{"compound": "theta-Al2O3", "system": "Hf substitutional on Al (Hf_Al), charge 0, spin 1/2, on the Al site with 6 O at a mean 1.93 Å, about Cs symmetry, nucleus: Al with 6 O at 1.84 to 2.00 Å, 4.39 Å from the atom with the most spin", "method": "DD-PBE0 on HSE06 geometries", "remark": "the sign means little, as η is near 1", "quadrupole coupling constant CQ(²⁷Al) [MHz]": 4.40}
{"compound": "wurtzite AlN", "system": "Zn substitutional on Al (Zn_Al), charge +1, spin 1, about Cs symmetry, nucleus: Al with 4 N at 1.87 to 1.91 Å, 1.91 Å from the atom with the most spin, mean of 3 alike", "method": "PBEsol on HSE06 geometries", "quadrupole coupling constant CQ(²⁷Al) [MHz]": 3.83, "site spin magnetisation (Voronoi-cell integration) [electrons]": 0.002}
{"compound": "zircon (ZrSiO4)", "system": "complex formed by an Al substitutional on Si and a H interstitial defect (Al_Si–H_i), charge +1, spin 1/2, about C1 symmetry, nucleus: Al with 4 O at 1.68 to 1.81 Å, part of the defect, 1.81 Å from the atom with the most spin", "method": "PBEsol on HSE06 geometries", "quadrupole coupling constant CQ(²⁷Al) [MHz]": -17.0, "site spin magnetisation (Voronoi-cell integration) [electrons]": -0.002}
{"compound": "HfO2", "space_group": "Pca21", "system": "Al on Hf's site next to F on O's site, charge +1, spin 1/2, on the O site with 3 Hf at a mean 2.10 Å, about C1 symmetry, nucleus: Al with 5 O at 1.88 to 1.98 Å, part of the defect, 1.89 Å from the atom with the most spin", "method": "DD-PBE0 on HSE06 geometries", "remark": "a lower, rearranged state exists; the electron may be partly the host's own", "quadrupole coupling constant CQ(²⁷Al) [MHz]": 11.1, "site spin magnetisation (Voronoi-cell integration) [electrons]": -0.011}
{"compound": "rutile GeO2", "space_group": "P42/mnm", "system": "Al on Ge's site next to Al on Ge's site, charge -1, spin 1/2, about Cs symmetry, nucleus: Al with 6 O at 1.84 to 1.97 Å, part of the defect, 1.97 Å from the atom with the most spin", "method": "HSE", "quadrupole coupling constant CQ(²⁷Al) [MHz]": -4.27, "electric field gradient asymmetry parameter": 0.05, "site spin magnetisation (Voronoi-cell integration) [electrons]": -0.006, "s-projected spin magnetization within the atom's PAW sphere [electrons]": -0.002, "site-projected net spin of p character (PAW sphere) [electrons]": -0.004, "integrated d spin density inside the atomic PAW sphere [electrons]": -0.002}
{"compound": "4H-SiC", "space_group": "No. 186", "system": "complex formed by an Al substitutional on Si and a Be substitutional on Si (Al_Si–Be_Si), 4H polytype, charge 0, spin 1/2, on the hexagonal site of Si and the quasi-cubic site of Si, about Cs symmetry, nucleus: Al with 4 C at 1.95 to 2.08 Å, part of the defect, 4.46 Å from the atom with the most spin", "method": "r2SCAN on HSE06 geometries", "remark": "the ground state is unsure; may be spin-contaminated", "quadrupole coupling constant CQ(²⁷Al) [MHz]": 9.40, "site spin magnetisation (Voronoi-cell integration) [electrons]": 0.000}
{"compound": "cubic diamond (C)", "system": "complex formed by substitutional Al and substitutional Be (Al_C–Be_C), charge +1, spin 1, about C3v symmetry, nucleus: Al with 1 Be at 1.94 Å and 6 C at 1.96 to 2.14 Å, part of the defect, 1.96 Å from the atom with the most spin", "method": "HSE", "quadrupole coupling constant CQ(²⁷Al) [MHz]": -7.41, "electric field gradient asymmetry parameter": 0.00, "site spin magnetisation (Voronoi-cell integration) [electrons]": 0.092, "s-projected spin magnetization within the atom's PAW sphere [electrons]": -0.014, "site-projected net spin of p character (PAW sphere) [electrons]": 0.045, "integrated d spin density inside the atomic PAW sphere [electrons]": 0.062}